DFT results

formula & space group & functional & remark & ΔEf [eV per atom] & experimental value \\
\hline
ZrO2 & C2/m, no. 12 & optB88-vdW & doubtful: it includes the strain energy of another functional's geometry & -3.7 & ZrO2 (phase not stated): formation enthalpy -1098.2 kJ/mol, or -3.794 eV/atom \\